With PET-MAD-S 1.6+D3(BJ) (machine-learned potential), we obtain for monoclinic Hf₄SSe₆Te in Pm an arithmetic mean of the Voigt and Reuss shear moduli of 21.58 GPa and an aggregate Young's modulus Y (VRH) of 52.71 GPa.
With GGA-PBEsol, we obtain for tetragonal MoSi₂ (+1.2% axial strain in the [001] direction) an average DOS within approximately ±0.2 eV of the Fermi level of 0.096 states/eV per atom.
Calculations on TiTaSiGe in Pmmm (-2% biaxial strain in the (010) plane) with GGA-PBE yield a d_max from Si to its first coordination shell of 3.031 Å and an ε_⊥ (normal to the (010) plane) of 1.368 %.
Calculations on a nanosheet of tin platinum sulfide SnPtS₄ with HSE06@PBE yield a CBM depth below vacuum of 4.57 eV.
With SevenNet-0 (machine-learned potential), we obtain for LuInO3 in Pnma a volume of 13.0 Å³/atom.
With MACE-MPA-0 (machine-learned potential), we obtain for orthorhombic W-Co-Pt-Ni compound WCoPtNi in Pmmm ((001)-plane biaxial strain: +0.8%) a strain energy per atom of 2.072 meV per atom and an average in-plane stress (tensile positive) of 3.088 GPa.
Calculations on InAlO3 in R3c (-2% biaxial strain in the (0001) plane) with HSE06@PBE yield a computed bandgap of 3.99 eV.
Calculations on tetragonal cadmium tin oxide CdSnO₂ in P4mm with rVV10 yield a lowest zone-center optical phonon frequency (negative if imaginary) of 111.8 1/cm.